r²SCAN+rVV10 gives the reaction Zn-O + H2 → Zn-H + H-O of one molecule with one Zn-O bond in amorphous ZnSnO3 (at one 2 Å bond picked for a low transition state, with the attacked Zn bonded to 4 O, and the leaving O to 1 Zn and 2 Sn at angles of 102° and 117° to the bond, at the transition state) (remark: a learned potential made the glass; other bonds change too; reducing the cations instead may be far more favourable) a Bader charge of the attacked Zn of 1.24 e, a Bader charge of the leaving O of -1.28 e, a Bader charge of the molecule's attacking H of -0.27 e and a Bader charge of the transferred H of 0.34 e. r²SCAN+rVV10 predicts that the reaction Zn-O + NH3 → Zn-NH2 + H-O of one molecule with one Zn-O bond in a-InGaZnO4 (at one 1.95 Å bond picked for a low transition state and for a low product, with the attacked Zn bonded to 4 O, and the leaving O to 2 Zn, 1 Ga and 1 In at angles of 90°, 104° and 157° to the bond, before the molecule comes) (remark: a learned potential made the glass) has a Bader charge of the attacked Zn of 1.30 e and a Bader charge of the leaving O of -1.30 e.